We ran r²SCAN on O interstitial near the amorphous Al2O3/amorphous InGaZn4O7 interface (5.1 Å into the amorphous Al2O3 from interface 1, bonded to 3 Al at charge 0, bonded to 3 Al at charge -2, Fermi level at the VBM of amorphous InGaZn4O7, against O2 molecules) (remark: one site in one model; the defect moves or rebonds away from this site; not checked against measurements) and found that its E_f (q = 0) is 1.16 eV and its E_f (q = -1) is 1.88 eV.